| compound | symmetry | theory | remark | formation energy referenced to the F-43m phases of ZrTaCo<sub>4</sub> and ZrTaNi<sub>4</sub> [meV/atom] |
|---|---|---|---|---|
| Co<sub>2</sub>Ni<sub>2</sub>TaZr | No. 44 | PBEsol+SOC | - | -3.268 |
| ZrTaCoNi3 | R3m | LDA | doubtful: it includes the strain energy of another functional's geometry | -4.706 |